rev-vdW-DF2 run on subsurface interstitial B under the Si-terminated ZrSi2(021) surface, axes c < a < b, 1.6 B atoms/nm², most stable site 2.58 to 5.16 Å deep (remark: metastable, as a structure with a displaced host atom lies lower) finished: lowest of the three vibrational frequencies of B (host atoms fixed) = 260 cm-1, B vibrational frequency (second highest of three modes, frozen lattice) = 341 cm-1, highest of the three vibrational frequencies of B (host atoms fixed) = 459 cm-1
rev-vdW-DF2 run on transition state for diffusion of B into the Si-terminated hexagonal MoSi2(10-11) surface, 1.4 B atoms per nm², between the lowest-energy site up to 2.15 Å below the surface and the lowest-energy site 2.15–4.3 Å below it (remark: the saddle leads to a state with a displaced host atom) finished: lower frequency of the two B modes orthogonal to the reaction coordinate in a rigid host = 554 cm-1, wavenumber ν̃ of the higher of two localised B modes across the path in a static lattice = 559 cm-1